Computed values

formula  case  method  remark  mean initial-state O 1s binding-energy shift (relative to the same atoms without the defect) [eV]
amorphous-phase InGaZnO4  19 non-hydroxyl O atoms (those within 4 Å of the defect) at an O vacancy holding two H (charge +2; as one H on metal and a hydroxyl; the missing O was bonded to 3 In and 1 Zn; nearest metals Zn at 1.7 Å, In at 2.2 Å, In at 2.3 Å, In at 2.5 Å and Zn at 3.0 Å)  r2SCAN meta-GGA  not checked against measurements; a learned potential made the glass; without the cell's charged background, about 0.2 eV higher per unit of positive charge  0.18